Within r2SCAN, NiPbCl6 (R-3) is found to have a density ρ of 4.113 g/cm^3, a mean NN distance of 2.316 Å, a cell length a of 6.190 Å, a lattice parameter c of 17.47 Å and a Cl-site bond length averaged over the 2 nearest neighbours of 2.571 Å.
ZnCuSi2O6 (R3) was studied in MACE-MPA-0 (machine-learned potential), where its second-order elastic constant C11 equals 361.7 GPa, its second-order elastic constant C12 equals 170.4 GPa, its second-order elastic constant C13 equals 94.52 GPa, its second-order elastic constant C33 equals 251.1 GPa and its second-order elastic constant C44 equals -1.81 GPa.
Within r2SCAN, a freestanding sheet of indium monoselenide (InSe) (uniaxial strain of -0.8% parallel to the shortest primitive vector) is found to have a CBM effective mass of 0.20 m_0.
RbYIn2Br6 (R3) (+1.6% biaxial strain in the (10-10) plane) was studied in HSE06, where its calculated energy gap equals 4.1 eV.
Within WC, Cd3ZnSSe3 (P3m1) is found to have a volume of 26 Å³/atom.
In8Ga3 (C2/m) was studied in PET-OMAD-S (machine-learned potential) (remark: doubtful: it relaxed to a cell whose proportions differ from the given one's by over 8%; without LO-TO splitting), where its top zone-centre optical mode equals 120 cm-1.
Within HSE06, SrZn2Au2Al2 (R-3m) is found to have a volume of 21 Å³/atom.
Within r2SCAN, WCoNiCu (Pmmm) is found to have an electronic DOS in a window of about ±0.2 eV centered on the Fermi energy of 1.486 states/eV per atom, an average band velocity magnitude at EF of 2.275 10⁵ m/s, a Hill-averaged shear modulus GH of 46.88 GPa, a VRH-averaged elastic modulus E of 132.4 GPa, a Poisson's ratio (Voigt–Reuss–Hill average) of 0.412 and a polycrystalline longitudinal sound velocity of 4.966 km/s.
Within r²SCAN+D3(BJ), AlGaS2Se (Cmc21) (+1.6% biaxial strain in the (010) plane, other dimensions held) is found to have a CBM effective mass of 0.43 m_0.
Mn2Ni2Au (P4/mbm) was studied in r2SCAN, where its net magnetization equals 1.7 μB per atom.
Within HSE06, Mg4CuGa (I422) (at 8 GPa) is found to have a calculated energy gap of 0.0 eV.
Within WC, CuMnGaS3 (P1) (↑↓↑↓ spin order) is found to have a net magnetization of 0.0 μB per atom.
AgMn2GaSe4 (I-42m) (on the lattice of AgZn2GaSe4) was studied in r2SCAN, where its maximum local spin moment equals 4.386 μB.
Within r²SCAN+rVV10, TiCo2Ge (P4_2/mmc) is found to have an electronic DOS in a window of about ±0.4 eV centered on the Fermi energy of 0.395 states/eV per atom, an electron spin polarization in an energy window around EF of 78.87 % and a maximum local spin moment of 1.189 μB.
SnCl3Br (Pmn2_1) (pressurized to 0.5 GPa) was studied in HSE06+D3, where its calculated minimum direct energy gap equals 4.476 eV and its directional harmonic mean hole mass ⟨1/mh*⟩⁻¹ equals 2.104 m_0.
Pr4Ni13B4 (Cmmm) was studied in PBE, where its cell length a equals 12.20 Å, its cell length b equals 12.26 Å and its lattice parameter c equals 3.967 Å.
Within MACE-MPA-0+D3(BJ) (machine-learned potential), Ga2TeS (P-3m1) (P-3m1 order with 17% unlike pairs) is found to have a configurational energy relative to the ordered P-3m1 structure containing 0% unlike pairs of 2.141 meV atom⁻¹.
Ca2ZrO4 (I4/mmm) was studied in OFR2 (remark: doubtful), where its CBM effective mass equals 0.54 m_0.
Within r2SCAN, ZnGaSbS (R3m) is found to have a volume of 24 Å³/atom.
Within HSE06, PbTiAs2O8 (P-3) is found to have a strong-absorption onset (α = 10 μm⁻¹) of 4.546 eV, a reflectivity at 589 nm of 12.97 %, a real part of the complex refractive index at 589 nm of 2.126, an extinction coefficient at 589 nm of 0.000, a real part of the complex refractive index at 193 nm of 2.027 and an extinction coefficient at 193 nm of 0.857.
Within r2SCAN, Mg5BeSSe5 (R3) is found to have a calculated energy gap of 3.6 eV.
Within WC, AgScSeTe (R3m) (remark: doubtful: the gap is so narrow that the bands may be inverted) is found to have a directional harmonic mean hole mass ⟨1/mh*⟩⁻¹ of 0.183 m_0.
Ba2IrPtSe6 (Fm-3m) (pressurized to 6 GPa) was studied in r2SCAN, where its electronic DOS in a window of about ±0.2 eV centered on the Fermi energy equals 1.012 states/eV per atom.
Within EV93, C18H16Cl2N4Pd (P-1) (pressurized to 2 GPa) (remark: doubtful) is found to have a directional harmonic mean hole mass ⟨1/mh*⟩⁻¹ of 6.293 m_0.